compound  space group  functional  remark  result
Ba2CuMoO6  C2/m  r²SCAN  -  modulus of rigidity 46.8 GPa; Young's modulus (Y) 123 GPa; ν 0.31; ρ 6.39 g/cm3; inverse volume compressibility 109 GPa; A^U 0.74
TiSnP₂O₈  #11  r²SCAN  -  Pugh's ductility index (B/G) 2.05; longitudinal elastic wave velocity (vl) 4.87 km/s; transverse sound velocity 2.65 km/s; Debye velocity 2.96 km/s; TD 370 K; κL,min 1.0 W/(m K)
Sr2Zn4In3Ge  P-4m2  r²SCAN  -  reflectance dip wavelength 450 nm; reflectance R(λ_dip) 51 %
Ga₃Ru₂Ni  #65  r²SCAN  -  resistivity–mean free path product along the worst axis 22.0 ×10⁻¹⁶ Ω m²
CuPt₂Rh  #123  r²SCAN  -  reflectance at a wavelength of 450 nm 70 %; reflectance at a wavelength of 550 nm 73 %; reflectance at a wavelength of 633 nm 74 %; reflectance at a wavelength of 650 nm 75 %
SnZn₃Pt₄Ba₂  #115  r²SCAN  -  average QTAIM atomic volume of Ba 24.2 Å^3; average QTAIM atomic volume of Pt 25.8 Å^3; average QTAIM atomic volume of Zn 14.4 Å^3; average QTAIM atomic volume of Sn 20.3 Å^3
VNb₂TaTe₈  #160  r²SCAN+rVV10  -  magnetization 0.13 T; spin polarization ratio at the Fermi level -12 %
Ga₄Pd₂Hf₃  #12  r²SCAN  -  interband contribution to ε2 at 0.5 eV 64; interband contribution to ε2 at 0.75 eV 47; interband contribution to ε2 at 1 eV 34; interband contribution to ε2 at 1.25 eV 24; interband contribution to ε2 at 1.5 eV 23; interband contribution to ε2 at 2 eV 17
VHSe  #11  r²SCAN+rVV10  -  electron occupation of the 3d subshell per vanadium atom 3.9; vanadium 3d band centre (filled states only, Fermi level at zero) -2.14 eV; electron occupation of the 1s subshell per hydrogen atom 1.2; hydrogen 1s band centre (filled states only, Fermi level at zero) -5.38 eV; electron occupation of the 4p subshell per selenium atom 4.3; selenium 4p band centre (filled states only, Fermi level at zero) -3.33 eV
Co₂Fe₃Ti₄  #164  r²SCAN  -  average Bader charge of Ti 1.24 e; average Bader charge of Fe -0.87 e; average Bader charge of Co -1.18 e
Rb2LiAlSb2  Ibam  r²SCAN+rVV10 shifted to the HSE06 gap  -  calculated absorption onset relative to the band gap 0.32 eV; absorption threshold for vertical transitions at α = 10 μm⁻¹ 2.62 eV; linear absorption coefficient (direct transitions, 589 nm) 0.97 per μm; ideal solar conversion efficiency of a 0.5 micron thick PV cell without phonon-assisted absorption 17.6 %
Al₁₂RhMg₁₆  #160  r²SCAN  -  N_4d(EF) of Rh in states/(eV·Rh atom) 0.44; N_3p(EF) of Al in states/(eV·Al atom) 0.31
Ca2MgRh4Sb3  P-4m2  r²SCAN  -  average Bader charge of Ca 1.44 e; average Bader charge of Mg 1.54 e; average Bader charge of Rh -1.03 e; average Bader charge of Sb -0.10 e
Al₅NiCa  #123  r²SCAN  -  N_3d(EF) of Ca in states/(eV·Ca atom) 0.30; N_3d(EF) of Ni in states/(eV·Ni atom) 0.26; N_3p(EF) of Al in states/(eV·Al atom) 0.21
Co₂Hf₃Si₃  #63  r²SCAN  -  formation energy from the elements -0.8 eV atom⁻¹
Tl2SrPbO6  R3  r²SCAN  -  volume per atom 15 A^3/atom
Fe₇Hf₄Si₆  #229  r²SCAN  metallic, and in good metals electrons carry most of the heat  Pugh's ductility index (B/G) 1.66; longitudinal elastic wave velocity (vl) 5.75 km/s; transverse sound velocity 3.32 km/s; Debye velocity 3.69 km/s; TD 461 K; κL,min 1.2 W/(m K)
YLaC₃  #199  r²SCAN  -  average Bader charge of La 1.53 e; average Bader charge of Y 1.72 e; average Bader charge of C -1.08 e
TlRhLa  #189  r²SCAN  -  resistivity–mean free path product along the worst axis 23.2 ×10⁻¹⁶ Ω m²
LaAg4Al  Cmmm  r²SCAN  -  hyperbolic bandwidth 0.00 eV; interband ε2 averaged over 800–2500 nm 41
ZrRhSi  P21/m  r²SCAN  -  average Bader charge of Zr 1.62 e; average Bader charge of Rh -1.11 e; average Bader charge of Si -0.51 e
Au₂AgPt₃  #164  r²SCAN  -  ωp 6.81 eV; √⟨v_F²⟩ 8.15 ×10⁵ m/s; figure of merit ρ0λ 8.81 ×10⁻¹⁶ Ω m²; ωp,min 5.21 eV; largest principal value of ωp 7.48 eV; electrical resistivity times electron mean free path (ρ·λ) for transport along the best axis 7.19 ×10⁻¹⁶ Ω m²
BiSb₂Se₄  #63  HSE  -  calculated band gap 0.0 eV
GaRh₂La₄  #9  r²SCAN  -  volume per atom 27 A^3/atom